Simulation summary

formula & system & method & remark & O 1s binding energy shift without final-state effects, relative to the O average in the defect-free film [eV] & initial-state contribution to the O 1s binding energy shift, referenced to the same atom with no defect present [eV] \\
\hline
melt-quenched amorphous InGaZnO$_{4}$ (quench rate 3 K/ps) & O atom (bonded to 1 In and 3 Zn; 3.40 Å from the defect) at interstitial H (charge +1; as a hydroxyl; nearest metals Ga at 2.3 Å, Ga at 2.7 Å, In at 2.8 Å, Zn at 2.9 Å and In at 3.0 Å) & r2SCAN meta-GGA & not checked against measurements; a learned potential made the glass; includes a lasting rearrangement of the glass; without the cell's charged background, about 0.2 eV higher per unit of positive charge; with the core hole its sign may differ & -0.04 & 0.14 \\